Computed values

the study of a defect (r2SCAN+rVV10, against HSE06's band edges) gives the Al_{i} defect in CdGaSbTe (R3m, No. 160) a ΔH_f of the defect at E_F = E_VBM + E_g/2 in its most favorable growth limit of 1.80 eV and a formation energy of the interstitial with the Fermi level at midgap, referenced to the pure element of 1.74 eV.
the study of a defect (r2SCAN+rVV10, against HSE06's band edges) gives the Zr_{Sb} defect in Sb2Se2S (R-3m, No. 166) a ΔH_f of the defect at E_F = E_VBM + E_g/2 in its most favorable growth limit of 0.23 eV.
the study of a defect (r2SCAN, against HSE06's band edges) predicts that the Li_{i} defect in Ba2Y2O5 (C2/m, No. 12) has a ΔH_f of the defect at E_F = E_VBM + E_g/2 in its most favorable growth limit of -0.69 eV and a formation energy of the interstitial with the Fermi level at midgap, referenced to the pure element of -1.00 eV.
the study of a defect (r2SCAN, against HSE06's band edges, with one trapped carrier's self-interaction removed) predicts that the Mg_{Al} defect in α-alumina has a ΔH_f of the defect at E_F = E_VBM + E_g/2 in its most favorable growth limit of -0.39 eV.